Calculated properties

Compound & Symmetry & Theory & Remark & ΔH$_{f}$ [eV per atom] & observed \\
\hline
In4NAsSb2 & P3m1 & BEEF-vdW & doubtful: it includes the strain energy of another functional's geometry & 0.2 & - \\
SnNb$_{2}$O$_{6}$ (tin niobate) & C2/c & r²SCAN & - & -2.6 & - \\
MoW$_{2}$Ge & Ama2 & r²SCAN & - & 0.1 & - \\
ZrI$_{2}$ (zirconium diiodide) & R3m & PET-MAD-S 1.6 (machine-learned potential) & doubtful: it includes the strain energy of another functional's geometry & -1.1 & ZrI2 (phase not stated): formation enthalpy -259 kJ/mol (298 K) \\